DFT results

- C2H8B2F6LiNO (#63): r2SCAN+rVV10 mean Bader charge on fluorine atoms -0.86 e
- orthorhombic strontium tin telluride SrSn$_{2}$Te$_{3}$ (Immm): r2SCAN+rVV10 shifted to the HSE06 gap long-wavelength refractive index 4.28, high-frequency dielectric constant ε$_{∞}$ 18.3, index of refraction n for 589 nm light 4.46, birefringence in the long-wavelength limit 0.941, birefringence at a wavelength of 589 nm 1.921, E$_{onset}$ (direct absorption, α = 1/μm) 1.07 eV
- monoclinic Zr$_{3}$CSe$_{3}$ (P2$_{1}$/m): r2SCAN meta-GGA avg. Im ε$_{inter}$ for λ from 800 to 2500 nm 10
- SrAu11Sn (C2/m): r2SCAN meta-GGA intensity reflection coefficient at 450 nm 52 %, intensity reflection coefficient at 550 nm 66 %, intensity reflection coefficient at 633 nm 70 %, intensity reflection coefficient at 650 nm 71 %
- tetragonal yttrium nickel iridium silicide Y$_{2}$NiIr$_{3}$Si$_{4}$ (P$\bar{4}$m2): r2SCAN meta-GGA Fermi-level DOS projected onto Y 4d orbitals (per eV per Y atom) 0.63, Fermi-level DOS projected onto Ni 3d orbitals (per eV per Ni atom) 0.44, Fermi-level DOS projected onto Ir 5d orbitals (per eV per Ir atom) 0.43, Fermi-level DOS projected onto Si 3p orbitals (per eV per Si atom) 0.32
- tetragonal lanthanum nickel silver arsenide La$_{2}$Ni$_{4}$AgAs$_{3}$ (P$\bar{4}$m2): r2SCAN meta-GGA number of electrons in occupied 5d states per La atom 2.3, occupied La 5d band center relative to the Fermi level -2.89 eV, number of electrons in occupied 4f states per La atom 0.2, occupied La 4f band center relative to the Fermi level -1.96 eV, number of electrons in occupied 3d states per Ni atom 8.9, occupied Ni 3d band center relative to the Fermi level -1.75 eV
- hexagonal lanthanum iron iodide La$_{2}$Fe$_{2}$I (P6$_{3}$/mmc): r2SCAN+rVV10 L* 75, a* -1, b* value 4, chroma (C*$_{ab}$) 4
- hexagonal tungsten trioxide (P6$_{3}$/mcm): r2SCAN meta-GGA elastic constant C$_{11}$ 222 GPa, elastic constant C$_{12}$ 104 GPa, elastic constant C$_{13}$ 48.9 GPa, elastic constant C$_{33}$ 492 GPa, elastic constant C$_{44}$ 60.4 GPa